{"compound": "regular Sn-Al bond with added 2 H near the interface of amorphous Al2O3 on SnO(001)", "system": "at a depth of 0.7 Å in the SnO from interface 1", "method": "HSE06+D3(BJ)", "remark": "one site in one model; one charge is only metastable; the passivant doesn't stay bonded at the defect; the defect moves or rebonds away from this site; this method missed its lab check", "+2/0 CTL relative to the SnO VBM [eV]": 1.01}